Crystal	Symmetry	Case	Method	Remark	Surface energy per unit area [J/m2]
Ti₂Te	I4/mmm, No. 139	(110) face, 12.3 Å film	DFT-PBEsol	-	1.25
Ta₃W₄Mo₂	P3̄m1, No. 164	(101̄0) face, 7.8 Å film	DFT-HSE06	doubtful: it includes the strain energy of another functional's geometry	3.58
SrNi₄P₂	Cmmm, No. 65	(110) face, 14.9 Å film	DFT-PBEsol	-	1.41
MgLaPdSi₂	I4̄m2, No. 119	(100) face, 8.3 Å film	r2SCAN+D3(BJ)-ATM+SOC	doubtful: it includes the strain energy of another functional's geometry	1.63